Computed values

formula, space group, system, theory, remark, result, measured
zinc-blende GaP, F-43m, S on P's site, r2SCAN with HSE06 band edges, -, (+/0) charge transition level above the VBM 2.26 eV; (+/0) charge transition level below the CBM 0.01 eV, "GaP (F-43m): defect level below the conduction band 104.2 meV (for S, donor); GaP (zincblende, F-43m): defect level below the conduction band 0.107 eV (for S, donor, P site)"
Y2Mo4O15, P21/c, "O vacancy, site 4e at 0.28 0.65 0.08", HSE06, further charges may be stable, (2+/+) charge transition level above the VBM 3.41 eV; (2+/+) charge transition level below the CBM 1.39 eV, -
Ge1 O5 Sr3, "P4/ncc, no. 130", "C atom occupying an O lattice site, Wyckoff position 16g (0.08, 0.66, 0.4)", r2SCAN with HSE06 band edges, -, number of unpaired spins in charge state +4 0.00; number of unpaired spins in charge state +2 0.00; number of unpaired spins in charge state +1 1; number of unpaired spins in charge state 0 0.00; number of unpaired spins in charge state -1 1; number of unpaired spins in charge state -2 0.00, -
ordered GeTe0.8S0.2, "Imm2, no. 44", "(010) facet, Te-terminated, with Ge beneath and, on the other side, GeTe-terminated, with GeTe beneath", r2SCAN+rVV10, -, mean surface energy γ 0.31 J m-2; azimuthally averaged mean surface stress (tensile > 0) -0.2 N/m, -
α-Si3N4, P31c, "Mg on Si's site, site 6c at 0.09 0.83 0.29", HSE06, further charges may be stable, (-/2-) charge transition level above the VBM 1.52 eV; (-/2-) charge transition level below the CBM 4.62 eV, -
As2S2.625O0.375, "P2_1/c, no. 14", random mixed crystal, r2SCAN+rVV10, -, formation energy from the elements -0.27 eV/atom, -
Ag1 In1 Mg2 Te4, "I-42m, no. 121", "Zn atom occupying an In lattice site, at the chemical potential limit most favorable to the defect", r2SCAN+rVV10 with HSE06 band edges, -, defect formation energy with EF halfway between the VBM and CBM 0.33 eV, -
Al2 Ga1 P3, "Cc, no. 9", "Si atom occupying a Ga lattice site, at the chemical potential limit most favorable to the defect", r2SCAN with HSE06 band edges, -, energy of formation for net charge +1 with the electron chemical potential at the VBM -1.16 eV; energy of formation for net charge 0 with the electron chemical potential at the VBM 1.08 eV; energy of formation for net charge -1 with the electron chemical potential at the VBM 3.70 eV, -
Ba2Cu2IrO6, R-3m, "(01-12) surface, ending in BaO over Cu", r2SCAN, -, workfunction 2.94 eV, -
O5 Si2 Sr1, "Cmce, no. 64", "Sr diffusion via vacancies, ion charge: 2, path: the easiest", HSE06 on a learned potential's paths, -, migration barrier 2.50 eV, -
monoclinic hafnium dioxide, -, pair made of a La atom occupying a Hf lattice site and an O monovacancy, r2SCAN, -, minimum energy found with respect to the nearest pair for charge +1 and defect–defect distance 4.87 Å 1.12 eV; minimum energy found with respect to the nearest pair for charge +1 and defect–defect distance 4.98 Å 1.06 eV, -
AgCuTiTe3, C2/m, "(40-1) surface, ending in AgTe over Te, from the bulk band edges", HSE06, -, E_vac − E_CBM 4.32 eV, -
Mg8 Pd1, "I4/mmm, no. 139", "(100) facet, Mg-terminated, with 2 Mg beneath", r2SCAN, -, E_surf 0.74 J m-2, -
europium aluminium borate, "C2, no. 5", "(001) facet, O-terminated, with O and B beneath, from the bulk band edges", r2SCAN, -, ionization potential (IP) 7.12 eV, -
B1 Ba3 O3 P1, "P6_3/mmc, no. 194", O monovacancy, r2SCAN with HSE06 band edges, further charges may be stable, FWHM at room temperature of the luminescence from electron capture by a centre of charge +1 0.59 eV, -
Cr3 Mn1 Zr2, "C2/m, no. 12", "(20-1) facet, Zr-terminated, with Cr beneath", r2SCAN, -, workfunction 3.89 eV, -
As1 Be1 P1 Sn1, "Cc, no. 9", "(010) facet, As-terminated, with Sn beneath", r2SCAN, -, empty surface state depth below EC 0.39 eV; mean tensile surface stress (τ11 + τ22)/2 0.5 N/m, -
La1 Ni1 Sb1, "F-43m, no. 216", "(110) facet, La1 Ni1 Sb1-terminated, with La1 Ni1 Sb1 beneath", r2SCAN, -, E_surf 0.98 J m-2, -
CrF5, Pbcm, "(010) surface, ending in 2 F over F and Cr", r2SCAN+U+rVV10, -, local magnetic moment of the topmost Cr atoms 0.83 Bohr magnetons, -
Ga1 La3 O6, "Cmc2_1, no. 36", "La self-interstitial, at the chemical potential limit most favorable to the defect", r2SCAN with HSE06 band edges, -, defect formation energy with EF halfway between the VBM and CBM 3.39 eV, -
Gd2 I2 Sn1, "P-3m1, no. 164", -, r2SCAN+rVV10, -, minimum Gd–Sn interatomic distance 3.07 Å; minimum Gd–I interatomic distance 3.19 Å, -
SiH, P-3m1, -, r2SCAN+rVV10, -, layer exfoliation energy 8.8 meV Å⁻²; exfoliation energy 28 meV/atom; monolayer ionization potential 5.28 eV; χ (monolayer) 2.85 eV, -
Ga10 La2 Ni1, "I4/mmm, no. 139", "(101) facet, Ga-terminated, with Ni beneath and, on the other side, La-terminated, with Ga beneath", r2SCAN, -, mean surface energy γ 0.96 J m-2; azimuthally averaged mean surface stress (tensile > 0) 1.5 N/m, -
ordered Hg0.25Cd0.75Te, "P-43m, no. 215", antisite Te on the Hg sublattice, r2SCAN+rVV10 with HSE06 band edges, -, number of unpaired spins in charge state +2 0.00; number of unpaired spins in charge state +1 1; number of unpaired spins in charge state 0 0.00, -